Calculated properties

Q: What does DFT-LDA give for Mg3CdO4 (P2/m, monoclinic)?
A: The directionally averaged hole effective mass (harmonic mean) is 1.088 m₀.

Task: estimate the DFT (PBE) result for Pb4SSeTe2 (Pmm2, orthorhombic) (+0.8% biaxial strain parallel to (001)).
Answer: length of lattice vector a 4.497 Å, unit cell dimension b 6.449 Å, cell length c 8.931 Å, crystallographic density D_x 7.662 g/cm³, ⟨d_NN⟩ 3.095 Å and minimum first-shell distance around S 2.973 Å

Task: estimate the PBEsol+SOC result for hexagonal ReB2 (P63/mmc) (+2% uniaxial strain along [1-100], other dimensions held).
Answer: electronic density of states near the Fermi level (within about 0.2 eV) 0.219 states/eV per atom

Q: What does DFT-LDA give for NdAlGe (I4_1md, tetragonal) (+1.2% biaxial strain parallel to (001))?
A: The strain perpendicular to the (001) plane is -0.804 %.

Task: estimate the MACE-MPA-0 (machine-learned potential) result for Li2BiVO6 (P4/m).
Answer: elastic constant C44 43.36 GPa, ν (Hill average) 0.288, longitudinal wave speed c_L in a polycrystal 6.101 km s⁻¹, transverse sound velocity v_t of the polycrystalline aggregate 3.329 km s⁻¹ and Debye temperature Θ_D from the average sound velocity 486.7 K

Task: estimate the PW91 result for MnCoNi2 (Pmmm, orthorhombic).
Answer: magnetization M 0.00 μB per atom

Task: estimate the TPSS result for ScPb2NbO6 (Amm2).
Answer: directionally averaged hole effective mass (harmonic mean) 0.600 m₀

Q: What does DFT (PBEsol) give for 4H-carborundum (P6_3mc, hexagonal) (-1.6% biaxial strain parallel to (0001))?
A: The length of lattice vector a is 3.030 Å, the cell length c is 10.12 Å, the crystallographic density D_x is 3.310 g/cm³, the ⟨d_NN⟩ is 1.863 Å, the minimum first-shell distance around Si is 1.862 Å and the maximum distance from Si to its first-shell neighbors is 1.891 Å.
As measured, unstrained SiC (4-layer polytype, P63mc) has a density of 3.2 g/cm³ (ceramic, sintered, mixed 4H/6H, powder with 1.69 wt% O). As measured, unstrained SiC (4H, P63mc) has a = 3.073, c = 10.053 Å (300 K, X-ray diffraction).